formula	system	theory	remark	E(0/-1) − EV, with EV of amorphous In2O3 [eV]	E(0/-2) − EV, with EV of amorphous In2O3 [eV]
an O vacancy with 2 N in place of 2 O beside it near the interface of amorphous HfO2 on amorphous In2O3	0.6 Å into the amorphous In2O3 from interface 1	DFT-r2SCAN	one site in one model; one charge is only metastable; includes a wider rearrangement of the stack; the same calculation in HSE06 missed its lab check	2.88	2.42